Calculated properties

r²SCAN+rVV10 predicts that H2 adsorbed on a full inhibitor layer of aniline (bound by aniline → C6H6N* + ½ H2; 2.7 per nm²) on bare W(110) (1.48 nm² cell) has a Δμz of the cell on adsorption, with z along the outward normal and positive meaning positive end outward of -0.01 e Å, a work function change upon adsorption of 0.02 eV, a zero-point correction to the adsorption energy, ΔE_ZPE of 0.05 eV and a harmonic ΔS of adsorption at 250 °C and 1 bar of -68 J/(mol K). transition-state theory on optB88-vdW//r²SCAN+rVV10 predicts that the reaction ZnEt2 → C4H9Zn* + H* (by C-H scission; ZnEt2 = diethylzinc) at a full inhibitor layer of butanethiol (bound by BuSH → C4H9S* + ½ H2; 5.9 per nm²) on Mo(110) (clean surface) (1.54 nm² cell, gas at 10 Pa) (remark: not checked against measurements; from a constrained structure, not a true saddle; other bonds change too; the inhibitors move aside, over an unknown barrier; the top may be a constrained point on the way into the layer; with estimated vibrations) has a lg(k_rev/s⁻¹), T = 250 °C of -0.3. transition-state theory on rev-vdW-DF2//r²SCAN+rVV10 predicts that the reaction Ru(cymene)(chd·H)* + H2 → RuH(cymene)(chd·H)* + H* (with that H on an atom that held the fragment) on O-Ru(cymene)(chd·H)*-decorated amorphous SiO₂ (4.1 OH per nm²), made by O-H* + Ru(cymene)(chd) → O-Ru(cymene)(chd·H)* (1.45 nm² cell, gas at 10 Pa) (remark: not checked against measurements; a lower path may exist; a product has no bond to the surface, and might desorb; one patch of a glass that a learned potential made; other bonds change too; the precursor's own reaction is doubtful; the slab has a lower form) has a lg(k_rev/s⁻¹), T = 250 °C of -1.0. r²SCAN+rVV10 gives the reaction [C6H5O]* + Hf(NMe2)4 → NMe2* + [C6H5O]Hf(NMe2)3 (Hf(NMe2)4 = tetrakis(dimethylamido)hafnium) at a full inhibitor layer of phenol (bound by phenol → C6H5O* + H*; 1.7 per nm²) on a-Si₃N₄ slab terminated by NH₂ (4.3 nm⁻²) and NH (4.3 nm⁻²) (1.16 nm² cell) (remark: not checked against measurements; from a constrained structure, not a true saddle; its edge-sharing tetrahedra may be unusually reactive; one patch of a glass that a learned potential made; the slab has a lower form) a transition-state energy relative to the separated reactants of 0.79 eV and a ΔE‡ (from the adsorbed state) of 1.92 eV. transition-state theory on r²SCAN+rVV10 predicts that bis(ethylcyclopentadienyl)ruthenium adsorbed on a full inhibitor layer of (diethylamino)trimethylsilane (bound by SiMe3(NEt2) → SiC7H18N* + ½ H2; 1.9 per nm²), less one molecule per cell, on bare Ru(0001) (1.57 nm² cell) (remark: not checked against measurements; the inhibitors move aside, over an unknown barrier; with estimated vibrations) has an Arrhenius activation energy for molecular desorption (250 °C) of 2.63 eV, a log10 of the desorption prefactor of the molecularly adsorbed species in s⁻¹ at 250 °C of 18.5, a log10 of the molecular desorption rate constant in s⁻¹ at 150 °C of -12.8, a log10 of the molecular desorption rate constant in s⁻¹ at 250 °C of -6.8 and a log10 of the molecular desorption rate constant in s⁻¹ at 350 °C of -2.8. rev-vdW-DF2//r²SCAN+rVV10 predicts that the reaction O-H* + HfCp(OMe)3 → O-Hf(C5H5)(OMe)2* + MeOH (HfCp(OMe)3 = (cyclopentadienyl)trimethoxohafnium) at a full inhibitor layer of butanethiol (bound by BuSH + OH* → C4H9S* + H2O; 3.3 per nm²) on amorphous HfO2 with 6.7 OH per nm² (1.19 nm² cell) (remark: not checked against measurements; a surface atom is drawn up, over an unknown barrier; an unconfirmed saddle; one patch of a glass that a learned potential made) has a transition-state energy relative to the separated reactants of 0.40 eV, a ΔE‡ (from the adsorbed state) of 1.04 eV and an ETS(inhibited) − ETS(uninhibited), each at its best site of 1.90 eV. transition-state theory on optB88-vdW//r²SCAN+rVV10 gives the reaction TiBr4 → TiBr3* + Br* at a full inhibitor layer of aniline (bound by aniline → C6H6N* + ½ H2; 4.5 per nm²), less one molecule per cell, on clean TiN(100) (1.78 nm² cell, gas at 10 Pa) (remark: not checked against measurements; from a constrained structure, not a true saddle; the product can fall back, so it assumes a further step that takes 1 s; the top may be a constrained point on the way into the layer; with estimated vibrations) a log10 of the net rate per site in s⁻¹ at 250 °C, ignoring competing reactions of -6.4, a log10 of the net rate per site in s⁻¹ at 400 °C, ignoring competing reactions of -7.9 and a log10 of the net rate per site in s⁻¹ at 550 °C, ignoring competing reactions of -8.8. transition-state theory on r²SCAN+rVV10 predicts that the reaction O-H* + HfCl4 → O-HfCl3* + HCl at a full inhibitor layer of butylphosphonic acid (bound by BuPO3H2 + OH* → PC4H10O3* + H2O; 1.4 per nm²), less one molecule per cell, on amorphous WO3 with 4.1 OH per nm² (a model of tungsten's native oxide) (1.46 nm² cell, gas at 10 Pa) (remark: not checked against measurements; one patch of a glass that a learned potential made; with estimated vibrations) has a log10 of the forward prefactor in s⁻¹ at 250 °C, with the adsorbed state as the initial state of 13.1 and a log10 of the rate constant from the adsorbed state in s⁻¹ at 250 °C of 7.9. transition-state theory on r²SCAN+rVV10 predicts that the reaction HfCp(NMe2)3 → Hf(C5H5)(NMe2)2* + NMe2* (HfCp(NMe2)3 = (cyclopentadienyl)tris(dimethylamido)hafnium) at a full inhibitor layer of butyltrihydroxysilane (bound by Si(nBu)(OH)3 → SiC4H11O3* + ½ H2; 5.4 per nm²), less one molecule per cell, on Cu(111) (clean surface) (1.48 nm² cell, gas at 10 Pa) (remark: not checked against measurements; a surface atom is drawn up, over an unknown barrier; from a constrained structure, not a true saddle; the final products' energy is unknown; the inhibitors move aside, over an unknown barrier; the reference layer relaxed to a lower form; with estimated vibrations) has a log10 of the net rate per site in s⁻¹ at 150 °C, ignoring competing reactions of -51.9, a log10 of the net rate per site in s⁻¹ at 250 °C, ignoring competing reactions of -43.0 and a log10 of the net rate per site in s⁻¹ at 350 °C, ignoring competing reactions of -37.0. transition-state theory on ωB97M-V//r²SCAN+rVV10 predicts that the reaction [C6H6N]H* + Ru(EtCp)2 → [C6H6N]Ru(EtCp)* + EtCpH (Ru(EtCp)2 = bis(ethylcyclopentadienyl)ruthenium) at a full inhibitor layer of aniline (bound by aniline → aniline*; 0.9 per nm²) on amorphous Al₂O₃ bearing 7.2 fluorine atoms per square nanometer (1.11 nm² cell, gas at 10 Pa) (remark: not checked against measurements; one patch of a glass that a learned potential made; the separated products may be too high; the slab has a lower form; with estimated vibrations) has an activation energy from the local Arrhenius slope for gaseous product desorption at 250 °C of 0.98 eV and a log10 of the desorption rate constant of the gaseous product in s⁻¹ at 250 °C of 8.7. ωB97M-V//r²SCAN+rVV10 predicts that the reaction Ru(acac)2(CO)2 → RuC12H14O6* (in which its C bonds to the surface's O; Ru(acac)2(CO)2 = bis(acetylacetonato)dicarbonylruthenium) on hydroxylated m-ZrO₂(-111) with 4.5 bridging OH/nm² (1.33 nm² cell) (remark: r2SCAN+rVV10 missed its lab check on barriers; the saddle may be that of another motion) has a transition-state energy relative to the separated reactants of 0.51 eV. transition-state theory on rev-vdW-DF2//r²SCAN+rVV10 gives the reaction Ru(EtCp)* + H2 → RuH* + EtCpH on AlN(0001), with NH2 on three in four of the top Al atoms and NH3 on the rest, carrying the product of N-H* + Ru(EtCp)(dmpd) → N-Ru(EtCp)* + Hdmpd (1.00 nm² cell, gas at 10 Pa) (remark: not checked against measurements; a structure isn't fully relaxed; the polar slab has an unscreened field; the precursor's own reaction is doubtful) an activation energy from the local Arrhenius slope for gaseous product desorption at 250 °C of 2.13 eV and a log10 of the desorption rate constant of the gaseous product in s⁻¹ at 250 °C of -2.0. transition-state theory on optB88-vdW//r²SCAN+rVV10 predicts that tricarbonyl(2,3-dimethylbutadiene)ruthenium adsorbed on Si(100)-(2×1):NH₂,H (one pair per dimer, NH₂ confined to one side of the dimer row) (1.18 nm² cell, gas at 10 Pa) (remark: not checked against measurements) has a log10(equilibrium coverage) of the molecularly adsorbed species at 250 °C, as a fraction of sites and with reactions neglected of -7.3. transition-state theory on optB88-vdW//r²SCAN+rVV10 gives HfCl4 adsorbed on a full inhibitor layer of butylphosphonic acid (bound by BuPO3H2 → PC4H10O3* + ½ H2; 5.4 per nm²) on Co(0001) (clean surface) (1.47 nm² cell) (remark: not checked against measurements; with estimated vibrations) a log10 of the molecular desorption rate constant in s⁻¹ at 150 °C of 12.4. HSE06-D3(BJ)//r²SCAN+rVV10 gives the reaction O-H* + Hf(OtBu)4 → O-Hf(OtBu)3* + tBuOH (Hf(OtBu)4 = tetrakis(tert-butoxo)hafnium) on amorphous Si₂N₂O with surface coverages of 1.7 nm⁻² for NH₂, 3.4 nm⁻² for OH and 3.4 nm⁻² for NH (1.18 nm² cell) (remark: r2SCAN+rVV10 missed its lab check on barriers; a lower, reacted state exists; crowded by its periodic images; its edge-sharing tetrahedra may be unusually reactive; one patch of a glass that a learned potential made; the slab has a lower form) a ΔE‡ (from the adsorbed state) of 0.34 eV. transition-state theory on rev-vdW-DF2//r²SCAN+rVV10 gives the reaction O-H* + RuO4 → O-RuO3(OH)* on GaN(0001) with 3/4 ML OH and 1/4 ML H₂O on the top-layer Ga atoms (1.05 nm² cell, gas at 10 Pa) (remark: this method missed its lab check on sticking probabilities; a higher saddle may lie on the way; a lower path may exist; other bonds change too; the polar slab has an unscreened field; the product can fall back, so it assumes a further step that takes 1 s; the slab has a lower form) a log10 of the net rate per site in s⁻¹ at 150 °C, ignoring competing reactions of -19.0, a log10 of the net rate per site in s⁻¹ at 250 °C, ignoring competing reactions of -17.9, a log10 of the net rate per site in s⁻¹ at 350 °C, ignoring competing reactions of -17.1 and a log10 of the net rate per site in s⁻¹ at 450 °C, ignoring competing reactions of -16.5.